| Formula | Space group | Functional | Optical reflectivity R at 450 nm [%] | Optical reflectivity R at 550 nm [%] | Optical reflectivity R at 633 nm [%] | Optical reflectivity R at 650 nm [%] |
|---|---|---|---|---|---|---|
| HfLa$_3$Sb$_5$ | P6$_3$/mcm | r2SCAN+rVV10 | 49 | 49 | 50 | 49 |
| Zr4Cu2C | Fd-3m | r2SCAN meta-GGA | 45 | 43 | 54 | 53 |
| TiTa5Mn6 | Cmmm | r2SCAN meta-GGA | 61 | 59 | 58 | 57 |
| Re$_6$Ba$_4$O$_{19}$ | I23 | r2SCAN meta-GGA | 9 | 21 | 19 | 23 |